Computed values

compound & symmetry & system & theory & energy relative to the unstrained cell [meV/atom] & mean in-plane stress, positive in tension [GPa] \\
\hline
ordered W$_{0.5}$Mo$_{0.5}$O$_{3}$ & P2$_{1}$/m, monoclinic & under biaxial strain of -1.5% in the (001) plane & rev-vdW-DF2 & 5.843 & -4.876 \\